Computed values

UAuPb2S5 [Cmc21]
functional: r2SCAN+rVV10
Au–S nearest-neighbor distance: 2.41 Å
U–S nearest-neighbor distance: 2.59 Å
Pb–S nearest-neighbor distance: 2.78 Å